DFT results

With TM, we obtain for Ga<sub>8</sub>InAg<sub>6</sub> [R-3] (remark: doubtful) an electronic DOS in a window of about ±0.4 eV centered on the Fermi energy of 0.286 states/eV per atom.
With r²SCAN+D3(BJ), we obtain for a sheet of TeS2 [C2] (2 layers) a conduction-band effective mass of 0.66 mₑ.
Calculations on neutral In on the Mn site (In<sub>Mn</sub>) in In<sub>2</sub>MnGeO<sub>6</sub> [R3] (40-atom cell, from the pure elements) with DFT (PBEsol) yield an E<sub>f</sub> of 0.3 eV.
Calculations on TaNbCl6Br2 [C2] with HSE06+D3 yield a bulk elastic modulus of 13 GPa.
With DFT (PBEsol), we obtain for KCuCl2 [R-3m] a lattice parameter a of 4.838 Å, a length of lattice vector c of 20.88 Å, a crystallographic density D<sub>x</sub> of 2.043 g/cm^3, a mean nearest-neighbour (NN) spacing of 2.338 Å and a shortest nearest-neighbor distance of 2.075 Å.
With r²SCAN+D3(BJ), we obtain for neutral Ga on the Mo site (Ga<sub>Mo</sub>) in GaMoO<sub>4</sub> [I4<sub>1</sub>md] (36-atom cell, from the pure elements) (remark: doubtful: it includes the strain energy of another functional's geometry) an E<sub>f</sub> of 1.1 eV.
With mBEEF, we obtain for Cr-site vanadium in silver dichromate [C2/m] (1 in 6) (remark: doubtful: the moment doesn't fit the electron count, so bands are partly filled on this k-mesh) a calculated widest gap in the density of states around E<sub>F</sub> of 0.821 eV and a calculated highest occupied to lowest unoccupied eigenvalue gap of 0.000 eV.
With DFT (PBEsol), we obtain for the (0001) surface of Pt<sub>6</sub>Y<sub>2</sub>P [R-3m] (22.7 Å film) an electronic DOS in a window of about ±0.2 eV centered on the Fermi energy of 0.294 states/eV per atom.
Calculations on Au<sub>3</sub>PdSr<sub>4</sub> [Pmm2] with MACE-MPA-0 (machine-learned potential) yield a cell volume per atom of 30 A^3/atom.
Calculations on the (010) surface of dinickel silicide [Pmmn] (7.5 Å film) with MACE-MPA-0 (machine-learned potential) yield a surface energy per unit area of 2.1 J m-2.
Calculations on a slab cut parallel to the (110) plane of AgFeZr<sub>4</sub> (about 9 Å thick, with Ti for the outermost Zr) with DFT (PBEsol) yield an electronic DOS in a window of about ±0.2 eV centered on the Fermi energy of 1.114 states/eV per atom.
Calculations on Ca-site Ba (Ba<sub>Ca</sub>) in V<sub>2</sub>CaO<sub>5</sub> [P2<sub>1</sub>/m] (1 in 4) with HSE06 hybrid DFT (remark: doubtful) yield a calculated widest gap in the density of states around E<sub>F</sub> of 3.318 eV.
With MACE-MPA-0 (machine-learned potential), we obtain for Ba-site Mg (Mg<sub>Ba</sub>) (site 1 of 2) in barium titanate [C222<sub>1</sub>] (1 in 6) a substitutional energy of 1.9 eV.
Calculations on Pt<sub>2</sub>YBaP<sub>2</sub> [P-3m1] with revTPSS yield an electronic DOS in a window of about ±0.4 eV centered on the Fermi energy of 0.331 states/eV per atom.
Calculations on the (10-10) surface of Ti3Pd3Ge2Si [P-62m] (22.6 Å film) with AM05 (remark: doubtful: it includes the strain energy of another functional's geometry) yield a surface energy per unit area of 2.3 J m-2.
With r²SCAN+SOC, we obtain for a neutral Al vacancy in Heusler HfCu2Al [Fm-3m] (32-atom cell, from the pure elements) (remark: doubtful: it includes the strain energy of another functional's geometry) an E<sub>f</sub> of 3.0 eV.